HISS predicts that cubic potassium manganese trichloride ((111) in-plane biaxial strain of -3%, no out-of-plane cell relaxation) (remark: doubtful) has a m<sub>h</sub>* (harmonic average over directions) of 0.987 m0.

TASK gives chalcopyrite cadmium tin diphosphide a m<sub>h</sub>* (harmonic average over directions) of 0.222 m0.

DFT-PBEsol gives lead(II) zirconate (space group #38) a m<sub>h</sub>* (harmonic average over directions) of 0.574 m0.

DFT-PBEsol predicts that K<sub>3</sub>BrI<sub>2</sub> (space group #44) (remark: doubtful) has a m<sub>h</sub>* (harmonic average over directions) of 5.074 m0.

DFT-HSE06 gives ReRb<sub>3</sub>O<sub>4</sub> (space group #44) (lattice parameters set to Cs<sub>3</sub>ReO<sub>4</sub> values) (remark: doubtful) a m<sub>h</sub>* (harmonic average over directions) of 3.923 m0.

DFT-r2SCAN gives In4Al3P2As5 (space group R3m) a m<sub>h</sub>* (harmonic average over directions) of 0.213 m0.

DFT-PBEsol gives HgLi<sub>2</sub>GeTe<sub>2</sub>S<sub>2</sub> (space group #5) (remark: doubtful) a m<sub>h</sub>* (harmonic average over directions) of 0.323 m0.

HSEsol predicts that InSeCl (space group P3m1) (remark: doubtful) has a m<sub>h</sub>* (harmonic average over directions) of 0.455 m0.

vdW-DF-cx gives magnesium germanium nitride (space group #8) (remark: doubtful) a m<sub>h</sub>* (harmonic average over directions) of 1.346 m0.

DFT-PBEsol predicts that RuK<sub>2</sub>H<sub>6</sub> (space group #164) (remark: doubtful) has a m<sub>h</sub>* (harmonic average over directions) of 7.423 m0.

r2SCAN+D3(BJ) predicts that In3GaSe4 (space group P3m1) has a m<sub>h</sub>* (harmonic average over directions) of 0.235 m0.

DFT-r2SCAN predicts that CoRbC<sub>4</sub>O<sub>4</sub> (space group #82) has a m<sub>h</sub>* (harmonic average over directions) of 4.228 m0.

PBEsol+D3(BJ) predicts that ordered Ga<sub>0.5</sub>Al<sub>0.5</sub>Se (space group #187) ((0001) in-plane biaxial strain of -3%, no out-of-plane cell relaxation) has a m<sub>h</sub>* (harmonic average over directions) of 0.311 m0, a strain energy E<sub>s</sub> of 18.71 meV atom⁻¹ and a mean biaxial stress (tension positive) of -4.415 GPa.

rVV10 gives C10H24Cu2N4O8 (space group P-1) (at 2 GPa) (remark: not the ground state; doubtful: two programs disagree under rVV10) a m<sub>h</sub>* (harmonic average over directions) of 3.320 m0 and a largest on-site spin moment of 0.000 Bohr magnetons.

DFT-r2SCAN gives SbGaBr<sub>6</sub> (space group #148) (remark: doubtful) a m<sub>h</sub>* (harmonic average over directions) of 1.208 m0.

LAK gives ordered Sn<sub>0.25</sub>Ge<sub>0.25</sub>Si<sub>0.5</sub>O<sub>2</sub> (space group #6) a m<sub>h</sub>* (harmonic average over directions) of 1.414 m0.